Calculated properties

At the DFT (r2SCAN) level, Ni2Cu3Zn4 (C2/m) shows a Cu–Zn nearest-neighbor distance of 2.47 Å and a Ni–Zn nearest-neighbor distance of 2.51 Å. At the DFT (r2SCAN) level, orthorhombic CaSnO3 shows an electric field gradient (EFG) Vzz at calcium nuclei of -2.70 ×10²¹ V/m², an EFG asymmetry parameter η at the Ca site of 0.17, an abs(CQ) for Ca of 2.66 MHz, a highest pure quadrupole resonance frequency of calcium of 0.569 MHz, an electric field gradient (EFG) Vzz at tin nuclei of -1.63 ×10²¹ V/m² and an EFG asymmetry parameter η at the Sn site of 0.95.